- amorphous SiO2 with 4.1 OH groups/nm², C atom (in a molecule with no bond to the surface; bonded to 3 H and Ga; C-Ga 1.96 Å) of intact adsorbed GaMe3, θ = 0.69 nm⁻²: HSE06 ΔSCF on r2SCAN+rVV10 geometries (remark: not checked against measurements; one small patch, and a learned potential made the glass; the surface is metastable, as it has a lower form) ΔBE(C 1s) vs. C bonded to 3 H and Ga in GaMe3(g) -0.81 eV
- uncovered (110) face of tungsten, C atom (in C8H10O2Ru; bonded to 2 H, C and Ru; one of 2 alike) of the adsorbed product of the step Ru(dmbd)(CO)3 → Ru(dmbd)(CO)2* + CO* (dmbd = 2,3-dimethylbutadiene), θ = 0.88 nm⁻²: PBEsol ΔSCF on r2SCAN+rVV10 geometries (remark: not checked against measurements; the product may have lower forms) core-level C 1s binding-energy shift (relative to C bonded to 2 H, C and Ru in gaseous Ru(dmbd)(CO)3, after adding the adsorbate-free surface's work function) -1.58 eV